Simulation summary

Within r2SCAN-D4//ωB97X-D3(BJ), the gas-phase addition MoO2Br2 + H2 → MoH(O)(OH)Br2 (remark: not checked against measurements) is found to have an enthalpy barrier at 298 K with respect to the free reactants on the singlet potential energy surface of 167.8 kJ mol⁻¹.
a neutral As atom interacting with a neutral Rh atom in vacuum (head-on impact, CM-frame energies, lowest electronic state obtained) was studied in scalar-relativistic CCSD(T) (remark: not checked against measurements), where its turning-point distance for a collision energy of 1 eV equals 1.711 Å, its turning-point distance for a collision energy of 3 eV equals 1.651 Å, its turning-point distance for a collision energy of 10 eV equals 1.518 Å, its turning-point distance for a collision energy of 30 eV equals 1.338 Å, its turning-point distance for a collision energy of 100 eV equals 1.105 Å and its turning-point distance for a collision energy of 300 eV equals 0.872 Å.
near-interface N vacancy in Si<sub>4</sub>O<sub>5</sub>N<sub>2</sub>/Si(001) (layer: amorphous Si<sub>4</sub>O<sub>5</sub>N<sub>2</sub>, distance from interface 1: 4.1 Å, bonded atoms: 3 Si) was studied in HSE06 (remark: one site in one model; a metastable level; the defect moves or rebonds away from this site; includes a wider rearrangement of the stack; this method missed its lab check), where its (+1/0) charge transition level above the Si VBM equals 1.01 eV, its trap depth below the Si conduction band, +1/0 transition equals 0.12 eV, its (+1/0) charge transition level above the a-Si<sub>4</sub>O<sub>5</sub>N<sub>2</sub> VBM equals 3.37 eV and its (+1/0) charge transition level below the CBM of amorphous Si<sub>4</sub>O<sub>5</sub>N<sub>2</sub> equals 2.63 eV.
Within CCSD(T)//ωB97X-D3(BJ), the loss of NH<sub>2</sub> from SiH<sub>2</sub>(NH<sub>2</sub>) to give SiH<sub>2</sub> in the gas phase (remark: not checked against measurements) is found to have a bond strength (BDE, 0 K) of 3.41 eV.
Ce in place of Al at the 180° domain wall on (10-10) in wurtzite AlN (the zigzag inversion boundary IDB*, charge +1, one defect per 93 Å² of wall, wall moving held flat) was studied in r2SCAN+rVV10 (remark: not checked against measurements; uncorrected for its images' field, which can attract the wall), where its E<sub>a</sub> for the wall step through the defect, easier direction equals 2.870 eV, its E<sub>a</sub> for the wall step through the defect, harder direction equals 2.986 eV, its maximum cumulative energy rise as the domain wall passes the defect, easier direction equals 3.177 eV and its overall energy barrier for the domain wall to pass the defect, harder direction equals 3.213 eV.
An O atom (in a molecule with no bond to the surface; bonded to C and Si; one of 4 alike) of intact adsorbed Si(OEt)4 on am-SiO<sub>2</sub> with a surface concentration of 4.1 Si-CH<sub>3</sub> moieties per nm² (at a coverage of 0.69/nm²) was studied in r2SCAN ΔSCF on r2SCAN+rVV10 geometries (remark: its lab check passed, but had no case like this; one small patch, and a learned potential made the glass), where its O 1s core ionization energy (relative to the vacuum level of the surface with no adsorbate, calibrated using one experimental peak) equals 536.76 eV, its oxygen 1s core-electron binding energy shift (ΔCEBE) from the same level in the substrate equals -0.58 eV, its O 1s initial-state shift vs. the substrate line equals -0.59 eV and its final-state (screening) contribution to the O 1s binding energy shift from the substrate line equals 0.01 eV.
Within r2SCAN+rVV10//rev-vdW-DF2, surface-bound CH<sub>3</sub>CHCHC on (210)-oriented HfSi (silicon termination, axial lengths b < c < a) (remark: the same calculation in rev-vdW-DF2 missed its lab check) is found to have a reaction energy of formation from gaseous CH<sub>4</sub> and gaseous H<sub>2</sub> of 3.80 eV.
Within r2SCAN+rVV10, Ta in place of Ti at the 180° domain wall on (100) in tetragonal BaTiO3 (with a and b clamped to SrTiO3, charge +1, defect at (0.5, 0.5, 0.5) of the non-polar parent's cell, one defect per 65 Å² of wall, wall moving held flat) (remark: not checked against measurements; uncorrected for its images' field, which can attract the wall) is found to have an E<sub>a</sub> for the wall step through the defect, easier direction of 0.199 eV, an E<sub>a</sub> for the wall step through the defect, harder direction of 0.199 eV, a maximum cumulative energy rise as the domain wall passes the defect, easier direction of 0.303 eV and an overall energy barrier for the domain wall to pass the defect, harder direction of 0.303 eV.
The point defect F<sub>i</sub> in InGaZnO<sub>4</sub> in P2/m (cation-ordered supercell, global-minimum configuration found per charge state) was studied in r2SCAN (remark: not checked against measurements), where its relaxation volume in charge state 0 equals 9.8 Å³.
Within r2SCAN, a free-standing 1.42 nm thick (100) film of Mo in Im-3m (9 atomic layers) (remark: this method missed its lab check on elements' work functions) is found to have a WF of 3.79 eV.
Within PBEsol (partly with r2SCAN force constants) + T-matrix and Boltzmann transport, the point defect Hf<sub>C</sub> in 3C-SiC (charge-neutral defect, Hf relaxed from the lattice site to an interstitial-like position next to a vacancy) (remark: the same calculation in r2SCAN missed its lab check; may not be converged in the phonon mesh; rough, as it's largely extrapolated to long waves; from a small supercell, whose images affect the defect strongly) is found to have a lattice part of the thermal conductivity at 300 K with 1 × 10²¹ defects per cm³ of 30.7 W/(m K).
Within rev-vdW-DF2//r2SCAN+rVV10, an inhibitor layer of methanesulfonic acid (bound by MeSO3H → CH3SO3* + ½ H2) on bare TiN(100) (1.78 nm² cell) (remark: r2SCAN+rVV10 missed its lab check on layers' densities and losses) is found to have a differential adsorption reaction energy per molecule, 3.9 → 4.5 molecules/nm² (negative = exothermic) of -2.45 eV, a differential adsorption reaction energy per molecule, 4.5 → 5 molecules/nm² (negative = exothermic) of -2.34 eV and a differential adsorption reaction energy per molecule, 5 → 5.6 molecules/nm² (negative = exothermic) of -2.42 eV.
Vanadium on a lattice site in W in Im-3m was studied in r2SCAN, where its relaxation volume V<sub>rel</sub> calculated with a supercell of 216 lattice sites equals -2.7 Å³, its distance from the point-defect atom to the closest tungsten atom equals 2.73 Å and its net atomic charge of the V defect atom from Bader analysis equals 0.87 e.
Within ωB97M-V without VV10//ωB97X-D3(BJ), gaseous SbF5 (name: antimony pentafluoride) (remark: not checked against measurements) is found to have a static isotropic electronic polarizability α<sub>iso</sub> of 5.48 Å³.
Within HSE06 ΔSCF on r2SCAN geometries, an O atom (neighbours In at 2.05 Å (which has 4 O), In at 2.07 Å (4 O), In at 2.14 Å (6 O); 2.45 Å from the defect) at an O vacancy holding one H (charge +1; as H on metal; the missing O was bonded to 2 In and 2 Zn; nearest metals In at 2.1 Å, Zn at 2.2 Å, Zn at 2.6 Å, In at 2.6 Å and Zn at 3.3 Å) in non-crystalline In-Zn oxide of metal composition In:Zn = 2:1 (remark: not checked against measurements; a learned potential made the glass; without the cell's charged background, about 0.2 eV higher per unit of positive charge) is found to have an O 1s core-level binding energy shift relative to the O average in the defect-free film of 0.35 eV.
gaseous Mn(dmamp)2 (dmamp: 1-dimethylamino-2-methyl-2-propoxo) was studied in ωB97M-V//PBE0-D3(BJ), where its ground-state spin multiplicity (2S+1) equals 6.
the rutile polymorph of TiO<sub>2</sub> ((100) film strained 50% of the way to the lattice of MoO2, space group Pnnm) was studied in LDA (remark: not checked against measurements), where its E(strained) − E(stress-free) equals 35.9 meV per formula unit, its in-plane stress (σ<sub>xx</sub> + σ<sub>yy</sub>)/2 (tensile positive) equals -4.3 GPa, its in-plane strain ε<sub>a</sub> imposed through the basal lattice constant (tensile > 0) equals 2.89 % and its ε<sub>in</sub>-plane imposed through lattice constant c (tensile strain positive) equals -2.76 %.
Slip by 1/3[-12-10] on (10-10) in GaN in P6<sub>3</sub>mc (slip between atomic layers 1.82 Å apart, 2% in-plane biaxial tension) was studied in HSE06 on r2SCAN geometries (remark: not checked against measurements), where its unstable stacking energy, atoms relaxed only perpendicular to the fault plane equals 2724 mJ/m².
aqueous [SnF2(OH)2]²⁻ (seesaw, singlet) was studied in ωB97M-V/SMD//B3LYP-D4 with 12 explicit outer waters, where its intrinsic atomic orbital charge summed over the explicit outer waters equals -0.58 e.
Within HSE06 on r2SCAN+rVV10 geometries, wurtzite ZnO with 8.33% Sr on the cation sublattice (fully relaxed, single Zn<sub>44</sub>Sr<sub>4</sub>O<sub>48</sub> SQS) (remark: this method missed its lab check) is found to have a calculated band gap (counting any defect levels) of 2.71 eV.
An O atom (bonded to 2 Ga and 1 Zn; 2.59 Å from the defect) at interstitial H (charge -1; as H on metal; nearest metals Zn at 1.6 Å, In at 2.1 Å, Zn at 2.5 Å, Ga at 2.5 Å and Zn at 3.2 Å) in amorphous In-Ga-Zn oxide (In:Ga:Zn = 2:1:2) was studied in r2SCAN (remark: such values missed their lab check; a learned potential made the glass; usually not the lowest form at this charge; includes a lasting rearrangement of the glass), where its ¹⁷O QCC (C_Q) equals 5.73 MHz and its η<sub>Q</sub> equals 0.42.
The initial uptake of RuO4 after the inhibitor (dimethylamino)trimethylsilane (100 Pa; a layer with a one-molecule gap in each cell wherever it stays) on bare TiN(100) versus amorphous SiO2 with 4.1 OH per nm² (precursor at 10 Pa) was studied in transition-state theory on rev-vdW-DF2//r2SCAN+rVV10 (no better than guessing on published processes) (remark: this method missed its lab check on sticking probabilities; first steps on ideal surfaces, not a film's selectivity; one patch of a glass that a learned potential made; the slab has a lower form; this approach missed its lab check on selectivity; uptake on SiO2 may be too high; uptake on TiN(100) may be too high), where its log₁₀ of the uptake-rate ratio of TiN(100) to SiO<sub>2</sub> at 150 °C equals 14.9 and its log₁₀ of the uptake-rate ratio of TiN(100) to SiO<sub>2</sub> at 250 °C equals 13.2.
Within HSE06, interstitial F in MgO in Fm-3m (in the lowest form on its migration path) (remark: not checked against measurements) is found to have a relaxation volume at charge -1, Fermi level at the top of the valence band of 19.4 Å³ and a trace of the relaxation volume tensor for q = -1, E<sub>F</sub> at the CBM of 9.1 Å³.
a neutral Na atom interacting with a neutral Cd atom in vacuum (head-on impact, CM-frame energies, lowest electronic state obtained) was studied in scalar-relativistic MP2 (remark: not checked against measurements), where its turning-point distance for a collision energy of 1000 eV equals 0.506 Å and its turning-point distance for a collision energy of 3000 eV equals 0.3355 Å.